Ge(111):H (1 H per top Ge), etch step (*Ge)SiI3 + H2O(g) → *GeH + SiI3(OH)(g) (H2O breaking the last Si-Ge back bond), simulation box with 1.25 nm² in-plane area by r2SCAN+rVV10 (remark: this method missed its lab check on barriers) → barrier height ΔE‡ above the adsorbed pre-reaction complex 1.68 eV, TS energy relative to isolated reactants 1.43 eV, reverse barrier height measured from the adsorbed product state 2.14 eV, overall activation energy (maximum energy rise from any state to any later state, desorption included) 1.68 eV